Calculated properties

amorphous Ta2O5 surface with an OH density of 4.7 nm⁻², reaction O-H* + MoO2Cl2 → O-MoOCl2(OH)* at a full inhibitor layer of acetic acid (bound by AcOH + OH* → C2H3O2* + H2O; 3.9 per nm²), less one molecule per cell,, 1.27 nm² surface unit cell, gas-phase pressure of 10 Pa by transition-state theory on rev-vdW-DF2//r2SCAN+rVV10 (remark: not checked against measurements; from a constrained structure, not a true saddle; one patch of a glass that a learned potential made; the slab has a lower form; with estimated vibrations) => log10 of the rate constant of the reaction from the adsorbed state in s⁻¹ (400 °C) 1.9
OH-terminated amorphous Al2O3 (7.2 OH nm⁻²), I atom (no bond to the surface; accepting 3 H bonds from O) of reacted SiI4 (split into I3Si (on O) and I (with no bond to the surface)), 0.90 nm⁻² coverage by r2SCAN+rVV10 (remark: one small patch, and a learned potential made the glass; the surface is metastable, as it has a lower form; other products may be lower) => shortest hydrogen-bond length from H to its acceptor (accepted from O) 2.31 Å, height above the adsorbate-free surface's top heavy atom 0.6 Å
1T-HfS2 (P-3m1), As on Hf's site by r2SCAN+rVV10 => Bader charge of the As atom (defect charge -1) 0.99 e
reaction TiI4* + SiI3* → TiI3* + SiI4* on Si-terminated C49-TiSi2(021) (axes a < c < b) by r2SCAN+rVV10//rev-vdW-DF2 (remark: the same calculation in rev-vdW-DF2 missed its lab check; the surface itself rearranges; an adsorbate has partly split; close to its periodic image, so may depend on the cell's size; further bonds break past the saddle; the top lies below the separated reactants or products) => activation barrier from the separately adsorbed reactants 0.44 eV